LDA gives MnPtSe3S [Pm] (remark: doubtful: it includes the strain energy of another functional's geometry) an energy of mixing from MnPtSe4 and MnPtS4 in the P2/m structure of 4.591 meV/atom.

MACE-MPA-0 (machine-learned potential) gives Mn1 Pt1 S3 Se1 [Pm] (remark: not the ground state; doubtful: it includes the strain energy of another functional's geometry) an energy of mixing from MnPtSe4 and MnPtS4 in the P2/m structure of 2.851 meV/atom.